{"compound": "Si(100)-(2×1):H with one H bonded to each Si of every dimer", "system": "band of the symmetric C-H stretch of CH3 bonded to C (3 modes per cell) at the reacting site after the step Si-H* + Hf(NEtMe)4 → Si-Hf(NEtMe)3* + HNEtMe, 1.2 nm² surface cell", "method": "rev-vdW-DF2", "remark": "the product may have lower forms", "mean harmonic wavenumber weighted by IR intensity [cm^-1]": 2935}
{"compound": "α-quartz SiO2", "space_group": "P3221", "system": "B on Si's site next to interstitial Cu, charge 0, C1 symmetry, local vibrational mode: the 3rd highest of 4, mostly of atoms other than the defect's B, in a phonon gap", "method": "RPBE at r2SCAN's lattice", "remark": "its lab check passed, but had no case like this", "wave number within the harmonic approximation [cm^-1]": 905}